Calculated properties

According to HISS, Re on Ga's site in beta-Ga2O3 [C2/m] (on the Ga site with 4 O neighbours at a mean 1.84 Å, net spin 0 μB at charge +4 and 1 μB at charge +3, in a metastable form at charge +3) has a generalized coordinate change ΔQ, charge states +4/+3 of 9.70 amu^½ Å and a max. atomic displacement, +4/+3 of 0.65 Å.
At the HISS level, molybdenum at an interstitial site in cubic GaAs (net spin 2 μB at charge +2 and 1 μB at charge +1) shows a generalized coordinate change ΔQ, charge states +2/+1 of 2.43 amu^½ Å and a max. atomic displacement, +2/+1 of 0.11 Å.
At the HSE06 level, the tungsten-hydrogen pair (W_Hf–H_i) in ordered Hf0.5Zr0.5O2 [Pc] (net spin 0 μB at charge +3 and 1 μB at charge +2) (remark: the pair isn't bound at some charges) shows a generalized coordinate change ΔQ, charge states +3/+2 of 2.04 amu^½ Å and a max. atomic displacement, +3/+2 of 0.14 Å.
According to r2SCAN, bismuth replacing hafnium in hafnon (HfSiO4) (net spin 1 μB at charge 0 and 0 μB at charge -1) has a generalized coordinate change ΔQ, charge states 0/-1 of 1.35 amu^½ Å and a max. atomic displacement, 0/-1 of 0.07 Å.